We ran Boltzmann equation in PBEsol on Na2ZnS2 in Ibam (temperature: 300, grain: 20) and found that its isotropic average of κ<sub>ph</sub> at T = 300 K from the Peierls-Boltzmann equation at the PBEsol level is 1.22 W/mK, its phonon thermal conductivity κ<sub>ph</sub> in the direction where it is lowest, from the Boltzmann equation with the PBEsol functional at 300 K is 1.05 W/mK, its max/min anisotropy ratio of κ<sub>lat</sub> at 300 K from Boltzmann transport calculations using the PBEsol functional is 1.46, its average phonon linewidth-to-frequency ratio at 300 K from the Boltzmann transport equation with PBEsol is 7.04 %, its relative contribution of phonon coherences to the lattice thermal conductivity at 300 K (BTE, PBEsol) is 21.37 % and its PBEsol mean LTC in 20 nm grains at 300 K from Boltzmann transport theory is 0.837 W/mK. When Zn<sub>3</sub>BeS<sub>4</sub> in R3m (temperature: 300) is calculated with Boltzmann equation in PBEsol, the isotropic average of κ<sub>ph</sub> at T = 300 K from the Peierls-Boltzmann equation at the PBEsol level is 21.45 W/mK, the phonon thermal conductivity κ<sub>ph</sub> in the direction where it is lowest, from the Boltzmann equation with the PBEsol functional at 300 K is 19.58 W/mK, the max/min anisotropy ratio of κ<sub>lat</sub> at 300 K from Boltzmann transport calculations using the PBEsol functional is 1.14, the average phonon linewidth-to-frequency ratio at 300 K from the Boltzmann transport equation with PBEsol is 0.93 % and the relative contribution of phonon coherences to the lattice thermal conductivity at 300 K (BTE, PBEsol) is 1.91 %. When Cu2HgS3SeSn in #8 (temperature: 300) is calculated with Boltzmann equation in PBEsol (remark: without scattering by electrons), the isotropic average of κ<sub>ph</sub> at T = 300 K from the Peierls-Boltzmann equation at the PBEsol level is 2.20 W/mK, the phonon thermal conductivity κ<sub>ph</sub> in the direction where it is lowest, from the Boltzmann equation with the PBEsol functional at 300 K is 1.67 W/mK and the max/min anisotropy ratio of κ<sub>lat</sub> at 300 K from Boltzmann transport calculations using the PBEsol functional is 1.49. We ran Boltzmann equation in PBEsol on chalcopyrite BeSnAs<sub>2</sub> (temperature: 300) and found that its isotropic average of κ<sub>ph</sub> at T = 300 K from the Peierls-Boltzmann equation at the PBEsol level is 23.01 W/mK, its phonon thermal conductivity κ<sub>ph</sub> in the direction where it is lowest, from the Boltzmann equation with the PBEsol functional at 300 K is 20.58 W/mK, its max/min anisotropy ratio of κ<sub>lat</sub> at 300 K from Boltzmann transport calculations using the PBEsol functional is 1.18, its average phonon linewidth-to-frequency ratio at 300 K from the Boltzmann transport equation with PBEsol is 0.33 % and its relative contribution of phonon coherences to the lattice thermal conductivity at 300 K (BTE, PBEsol) is 0.40 %.